First-principles data

formula, symmetry, system, method, remark, result
Sc3GaAl2N6, Amm2, -, DFT (r2SCAN), -, hole mass (harmonic mean over directions) 0.419 m_e
Pb2ZrSnO6, Cm, -1.2% (001) biaxial strain, DFT-PBEsol, -, "hole mass (harmonic mean over directions) 0.631 m_e; energy relative to the unstrained cell 3.440 meV/atom; mean in-plane stress, positive in tension -3.041 GPa"
Sn2Ge2SSe3, Pm, shear strain of +5.4% between the [010] and [001] directions, rev-vdW-DF2, -, hole mass (harmonic mean over directions) 0.369 m_e; energy relative to the unstrained cell 2.765 meV/atom; shear stress 0.666 GPa
BaPbTi2O6, Pmm2, lattice parameters set to BaPbZr2O6 values, DFT-PBE, doubtful, hole mass (harmonic mean over directions) 1.208 m_e
Zn2Ga3AlO8, R-3m, "+1.5% equibiaxial strain in (0001), other strain components zero", DFT-PBEsol, doubtful, hole mass (harmonic mean over directions) 1.462 m_e
Ge4SSe2Te, Pm, +2.4% uniaxial strain along [100], rev-vdW-DF2, "doubtful: the k-points may have missed a band edge, or a crossing of bands", hole mass (harmonic mean over directions) 1.503 m_e
Mg2TiGeO6, R3, -, LAK, -, hole mass (harmonic mean over directions) 1.645 m_e
Sc5AlN6, R32, -, TPSS, -, hole mass (harmonic mean over directions) 0.383 m_e
hexagonal BN, -, "uniaxially strained by +1.5% along [1-100], zero transverse strain", GFN1-xTB (tight binding), doubtful, hole mass (harmonic mean over directions) 1.270 m_e
corundum-type In2O3, R-3c, +2.4% biaxial strain in the (0001) plane, DFT-PBEsol, -, "hole mass (harmonic mean over directions) 2.536 m_e; energy relative to the unstrained cell 13.93 meV/atom; mean in-plane stress, positive in tension 7.095 GPa"
In2AlAs3, Cc, +1% biaxial strain in the (010) plane, DFT-PBEsol, doubtful: the gap is so narrow that the bands may be inverted, hole mass (harmonic mean over directions) 0.049 m_e
Li2TaNbO6, R3, +1% (0001) biaxial strain, DFT-PBEsol, -, "hole mass (harmonic mean over directions) 2.101 m_e; energy relative to the unstrained cell 1.139 meV/atom; mean in-plane stress, positive in tension 2.196 GPa"
ScGaAl2N4, P3m1, -, PW91, -, hole mass (harmonic mean over directions) 0.865 m_e
anatase HfO2, I41/amd, -1% (001) biaxial strain, vdW-DF, doubtful, hole mass (harmonic mean over directions) 1.998 m_e
Mg3N2O8, P21/c, under uniaxial strain of -1% in the [001] direction, PBE+D3, doubtful, hole mass (harmonic mean over directions) 6.754 m_e
AlPO4, I-4, -, DFT-PBEsol, -, hole mass (harmonic mean over directions) 3.917 m_e
SrTiO3, Imma, lattice parameters set to SrSnO3 values, DFT-PBEsol, doubtful, hole mass (harmonic mean over directions) 1.235 m_e
HfSiO4, Fmmm, lattice parameters set to TiSiO4 values, DFT-PBEsol, -, hole mass (harmonic mean over directions) 1.786 m_e
MgCdSn2O6, R3, -, PBEsol+D3, -, hole mass (harmonic mean over directions) 2.153 m_e
ordered Hf0.25Ti0.75O2, Cmmm, -1.5% (100) biaxial strain, optB88-vdW, -, hole mass (harmonic mean over directions) 2.665 m_e
YAlO3, R-3, -, DFT (r2SCAN), -, hole mass (harmonic mean over directions) 1.609 m_e
ZrSiO4, F-43m, -, SCAN, doubtful, hole mass (harmonic mean over directions) 2.152 m_e
Hf2SnSiO8, I-4m2, -1.5% biaxial strain in the (001) plane, DFT-PBE, doubtful, hole mass (harmonic mean over directions) 1.484 m_e
MgZn2O3, C2/m, +0.75% (001) biaxial strain, DFT-PBEsol, doubtful, hole mass (harmonic mean over directions) 1.674 m_e